Simulation summary

Within PBEsol, CaCu₂Al (R-3m) is found to have a density of states within about 0.4 eV of the Fermi level of 0.438 states/eV per atom.

Within MACE-MPA-0 (machine-learned potential), a neutral vacancy on the bromine sublattice in K₄CdBr₆ (R-3c) (supercell size: 44 atoms, reference: pure elements) is found to have a formation energy of 2.19 eV.

Within PBEsol, Fe₃RhPd₂ (Cmmm) is found to have a lattice constant a of 3.782 Å, a lattice constant b of 11.40 Å, a lattice constant c of 3.655 Å, a density of 10.18 g/cm³, a mean distance to the nearest neighbour of 2.623 Å and a shortest distance between two atoms of 2.616 Å.

A lithium-on-zinc substitution in TiZnIn₂ (P4/mmm) (1 in every 8 substituted) was studied in r2SCAN, where its density of states within about 0.4 eV of the Fermi level equals 0.357 states/eV per atom.

An iodine-on-tellurium substitution in MgPtTe (F-43m) (1 in every 8 substituted) was studied in AM05, where its density of states within about 0.4 eV of the Fermi level equals 0.233 states/eV per atom.

Ta4SeS (Imma) was studied in rev-vdW-DF2, where its density of states within about 0.4 eV of the Fermi level equals 0.579 states/eV per atom and its energy of mixing from Ta2Se and Ta2S in the P4/nmm structure equals 4.360 meV/atom.

Within r2SCAN, Sc₄InAlN₆ (Pmm2) is found to have a lattice constant a of 3.153 Å, a lattice constant b of 4.492 Å and a lattice constant c of 9.423 Å.

A neutral vacancy on the antimony sublattice in CaCuSb (P6₃/mmc) (24-atom simulation cell) was studied in r2SCAN, where its mean outward shift of the defect site's first shell of neighbours equals -0.045 Å and its largest shift of a host atom equals 0.055 Å.

The (100) surface of Mg2Rh2Si (P4/mbm) (12.1 Å film) was studied in HSE06 (remark: doubtful: it includes the strain energy of another functional's geometry), where its surface energy equals 1.99 J/m2.

Ag substituting for Mg in MgZnSe2 (I-42d) (1 in 8) was studied in LDA (remark: doubtful), where its net spin moment of the cell equals 0.274 μB and its largest spin moment on one atom equals 0.052 μB.

An aluminum-on-gallium substitution (site 1 of 3) in InGa₅P₆ (Pmm2) (5% Al doping) was studied in PBEsol, where its calculated widest gap near the Fermi level equals 1.321 eV and its calculated gap between filled and empty levels equals 1.321 eV.

RhAuCu₂ (P4/mmm) was studied in rVV10 (remark: doubtful: it includes the strain energy of another functional's geometry), where its formation energy equals 0.08 eV/atom.